DFT results

With PBEsol on HSE06 geometries, we obtain for the Va(N)–Sc(Al) pair in wurtzite aluminum nitride in P6_3mc (charge +2, spin 1/2, about Cs symmetry, nucleus: Al with 3 N at 1.82 to 1.84 Å, 3.25 Å from the atom with the most spin, mean of 2 alike) (remark: the isotropic part lacks core polarization) an isotropic component of the aluminum-27 hyperfine interaction of 57.9 MHz and a ²⁷Al anisotropic hyperfine constant b (A∥ = a + 2b) of 12.4 MHz.
With PBEsol on HSE06 geometries, we obtain for the Mg(Al)–C(O) pair in sapphire (aluminum oxide) (charge 0, spin 1/2, about C1 symmetry, nucleus: Al with 5 O at 1.85 to 1.98 Å and 1 C at 2.05 Å, 2.05 Å from the atom with the most spin) (remark: the isotropic part lacks core polarization) an isotropic component of the aluminum-27 hyperfine interaction of 50.9 MHz and a ²⁷Al anisotropic hyperfine constant b (A∥ = a + 2b) of 6.96 MHz.